DFT results

[r²SCAN+U] CuMgCoO4 [Imma]: density-of-states mass of conduction electrons = 3.1 m_e, CB effective density of states at 300 K = 1.4e+20 cm^-3, CB1–CB2 separation within the CBM spin channel = 0.00 eV, effective hole mass = 2.3 m_e, hole DOS effective mass = 6.1 m_e, NV (300 K) = 3.8e+20 cm^-3
[r²SCAN+rVV10] KYHgS3 [Cmcm]: density-of-states mass of conduction electrons = 0.36 m_e, CB effective density of states at 300 K = 5.4e+18 cm^-3, energy offset of the second conduction band from the first = 0.89 eV, effective hole mass = 1.2 m_e, hole DOS effective mass = 1.6 m_e, NV (300 K) = 5.2e+19 cm^-3